Calculations on ZrTaC2 (R-3m) with r2SCAN meta-GGA yield a DOS within ~0.2 eV of EF of 0.267 states/eV per atom and an average Fermi velocity of 7.711 10⁵ m/s.